When Si2H6 adsorbed on amorphous HfO2 film surface with an areal OH density of 6.7/nm² (1.19 nm² cell) is calculated with rev-vdW-DF2//r²SCAN+rVV10 (remark: not checked against measurements; one patch of a glass that a learned potential made), the molecular adsorption energy (negative if bound) is -0.50 eV. We ran HSE06-D3(BJ)//r²SCAN+rVV10 on tetrakis(dimethylamido)hafnium adsorbed on a full inhibitor layer of ethanol (bound by EtOH + OH* → C2H5O* + H2O; 5.7 per nm²), less one molecule per cell, on wurtzite CoO(0001) with 5.7 bridging OH per nm² (a model of cobalt's native oxide) (1.40 nm² cell) (remark: not checked against measurements) and found that its molecular adsorption energy (negative if bound) is -0.72 eV. When tricarbonyl(2,3-dimethylbutadiene)ruthenium adsorbed on a-Si2N2O surface with 1.7 NH2 nm⁻², 3.4 OH nm⁻² and 3.4 NH nm⁻² (1.18 nm² cell) is calculated with r²SCAN+rVV10 (remark: not checked against measurements; one patch of a glass that a learned potential made; the slab has a lower form), the molecular adsorption energy (negative if bound) is -0.84 eV. We ran rev-vdW-DF2//r²SCAN+rVV10 on bis(ethylcyclopentadienyl)ruthenium adsorbed on a full inhibitor layer of imidazole (bound by imidazole → C3H3N2* + ½ H2; 4.4 per nm²), less one molecule per cell, on clean Ru(0001) (1.57 nm² cell) (remark: not checked against measurements) and found that its molecular adsorption energy (negative if bound) is -0.80 eV. We ran HSE06-D3(BJ)//r²SCAN+rVV10 on bis(acetylacetonato)dioxomolybdenum adsorbed on a full inhibitor layer of aniline (bound by aniline + OH* → C6H6N* + H2O; 4.5 per nm²), less one molecule per cell, on amorphous Al2O3 film surface with an areal OH density of 7.2/nm² (1.11 nm² cell) (remark: not checked against measurements; crowded by its periodic images; one patch of a glass that a learned potential made; the slab has a lower form) and found that its molecular adsorption energy (negative if bound) is -0.95 eV. We ran rev-vdW-DF2//r²SCAN+rVV10 on dicarbonyl(cyclopentadienyl)(ethyl)ruthenium adsorbed on bare Co(0001) (0.84 nm² cell) (remark: this method missed its lab check on desorption) and found that its molecular adsorption energy (negative if bound) is -2.00 eV. When tricarbonyl(trimethylenemethane)ruthenium adsorbed on a full inhibitor layer of butanethiol (bound by BuSH + OH* → C4H9S* + H2O; 5.8 per nm²), less one molecule per cell, on hydroxylated h-La2O3(0001) with 10.0 OH nm⁻² (1.20 nm² cell) is calculated with rev-vdW-DF2//r²SCAN+rVV10 (remark: not checked against measurements; the slab has a lower form; the surface has many forms, and lower ones may exist), the molecular adsorption energy (negative if bound) is -0.58 eV. When (cyclopentadienyl)tris(dimethylamido)hafnium adsorbed on SiO2(101) (α-cristobalite, 4.9 single SiOH/nm²) (1.63 nm² cell) is calculated with ωB97M-V//r²SCAN+rVV10 (remark: not checked against measurements), the molecular adsorption energy (negative if bound) is -1.13 eV. When bis(ethylbenzene)molybdenum adsorbed on OH- and NH-terminated β-Si3N4(0001) (6.0 OH/nm², 6.0 NH/nm²) (1.50 nm² cell) is calculated with optB88-vdW//r²SCAN+rVV10 (remark: not checked against measurements; the slab has a lower form), the molecular adsorption energy (negative if bound) is -1.10 eV. We ran optB88-vdW//r²SCAN+rVV10 on bis(ethylcyclopentadienyl)ruthenium adsorbed on a full inhibitor layer of butanethiol (bound by BuSH → C4H9S* + ½ H2; 5.0 per nm²), less one molecule per cell, on Mo(110) surface covered by half a monolayer of oxygen on triply coordinated sites in a (2×1) pattern (1.82 nm² cell) (remark: not checked against measurements; a better pose may have been missed; the reference layer relaxed to a lower form) and found that its molecular adsorption energy (negative if bound) is -0.85 eV. We ran optB88-vdW//r²SCAN+rVV10 on dicobalt hexacarbonyl tert-butylacetylene adsorbed on bare (100) face of TiN (1.16 nm² cell) (remark: not checked against measurements; the adsorbed molecule has a nearly broken bond) and found that its molecular adsorption energy (negative if bound) is -2.51 eV. When tricarbonyl(2,3-dimethylbutadiene)ruthenium adsorbed on H–Si(110) (every top-layer Si singly H-terminated) (1.25 nm² cell) is calculated with optB88-vdW//r²SCAN+rVV10 (remark: not checked against measurements), the molecular adsorption energy (negative if bound) is -0.63 eV. We ran rev-vdW-DF2//r²SCAN+rVV10 on bis(cyclopentadienyl)dimethylhafnium adsorbed on a full inhibitor layer of butanethiol (bound by BuSH → C4H9S* + ½ H2; 6.1 per nm²) on clean W(110) (1.48 nm² cell) (remark: not checked against measurements) and found that its molecular adsorption energy (negative if bound) is -0.39 eV. We ran ωB97M-V//r²SCAN+rVV10 on H2 adsorbed on amorphous Ta2O5 (4.7 OH nm⁻²) after the ligand exchange O-H* + RuCpEt(CO)2 → O-Ru(C5H5)(CO)2* + C2H6 (1.27 nm² cell) (remark: not checked against measurements; one patch of a glass that a learned potential made; the slab has a lower form) and found that its molecular adsorption energy (negative if bound) is -0.10 eV. We ran r²SCAN+rVV10 on H2O adsorbed on a full inhibitor layer of butyl(dimethylamino)dimethylsilane (bound by SiMe2(nBu)(NMe2) → SiC8H20N* + ½ H2; 1.3 per nm²) on clean Cu(111) (1.48 nm² cell) (remark: this method missed its lab check on layers' densities and losses) and found that its molecular adsorption energy (negative if bound) is -0.44 eV. We ran rev-vdW-DF2//r²SCAN+rVV10 on H2 adsorbed on a full inhibitor layer of 3-hexyne (bound by hexyne → C6H9* + H*; 2.6 per nm²) on bare C54-TiSi2(001) (1.57 nm² cell) (remark: r2SCAN+rVV10 missed its lab check on layers' densities and losses; the slab has a lower form) and found that its molecular adsorption energy (negative if bound) is -0.09 eV. We ran HSE06-D3(BJ)//r²SCAN+rVV10 on H2O adsorbed on a full inhibitor layer of ethanol (bound by EtOH + OH* → C2H5O* + H2O; 3.4 per nm²) on W native oxide, modeled as a-WO3 with 4.1 OH/nm² (1.46 nm² cell) (remark: r2SCAN+rVV10 missed its lab check on layers' densities and losses; one patch of a glass that a learned potential made) and found that its molecular adsorption energy (negative if bound) is -0.49 eV. When tricarbonyl(trimethylenemethane)ruthenium adsorbed on a full inhibitor layer of aniline (bound by aniline + OH* → C6H6N* + H2O; 2.7 per nm²) on amorphous MoO3 with 4.1 OH per nm² (a model of molybdenum's native oxide) (1.46 nm² cell) is calculated with rev-vdW-DF2//r²SCAN+rVV10 (remark: not checked against measurements; one patch of a glass that a learned potential made), the molecular adsorption energy (negative if bound) is -0.69 eV. When MoCl5 adsorbed on a full inhibitor layer of butylphosphonic acid (bound by BuPO3H2 → PC4H10O3* + ½ H2; 5.2 per nm²) on pristine cubic TaN(100), distorted (1.54 nm² cell) is calculated with rev-vdW-DF2//r²SCAN+rVV10 (remark: not checked against measurements; its electronic state is in doubt; the adsorbed precursor is ionized, so this holds only at about one per cell; the ideal slab's distortion is peculiar to this cell), the molecular adsorption energy (negative if bound) is -1.59 eV.